the reaction Mo(EtCp)* + O* → Mo(cyclo[C(CH2CH2)CHCHCHCH])* + OH* on Mo(110) was studied in r2SCAN+rVV10//rev-vdW-DF2 (remark: this method puts whole depositions too far uphill), where its reaction energy (each species adsorbed separately) equals 0.62 eV.

The reaction [C4H9O3P]H* + MoO2Cl2 → [C4H9O3P]MoO2Cl* + HCl at a full inhibitor layer of butylphosphonic acid (bound by BuPO3H2 + OH* → PC4H10O3* + H2O; 3.4 per nm²), less one molecule per cell, on amorphous MoO3 slab with a surface OH density of 4.1 per nm², modeling the native oxide on molybdenum (supercell area of 1.46 nm²) was studied in optB88-vdW//r2SCAN+rVV10 (remark: not checked against measurements; one patch of a glass that a learned potential made; the reference layer relaxed to a lower form), where its reaction energy (from the separated reactants to the adsorbed products) equals -0.63 eV.